optB88-vdW//r2SCAN+rVV10 gives the reaction Ru(dmbd)(CO)3 → Ru(dmbd)(CO)2* + CO (Ru(dmbd)(CO)3 = tricarbonyl(2,3-dimethylbutadiene)ruthenium) at a full inhibitor layer of trimethoxy(propyl)silane (bound by Si(nPr)(OMe)3 + H* → SiC5H13O2* + CH4O; 2.8 per nm²), less one molecule per cell, on amorphous SiO₂ with 4.1 OH/nm² (1.45 nm² of surface per supercell) (remark: not checked against measurements; from a constrained structure, not a true saddle; one patch of a glass that a learned potential made; the products lie above the transition state; the slab has a lower form) a transition-state energy relative to the separated reactants of 0.93 eV.